Simulation summary

SrF2 (Fm-3m, No. 225), fluorite-type structure, in tension along [110], other stresses relaxed by r²SCAN (remark: past the first instability in r2SCAN) -> Sr-F bond length (most elongated bond of this type) under a tensile strain of 15% 2.720 Å, Sr-F bond length (most elongated bond of this type) under a tensile strain of 17.5% 2.764 Å, Sr-F bond length (most elongated bond of this type) under a tensile strain of 20% 2.809 Å, Sr-F bond length (most elongated bond of this type) under a tensile strain of 22.5% 2.855 Å, Sr-F bond length (most elongated bond of this type) under a tensile strain of 25% 2.902 Å, Sr-F bond length (most elongated bond of this type) under a tensile strain of 27.5% 2.950 Å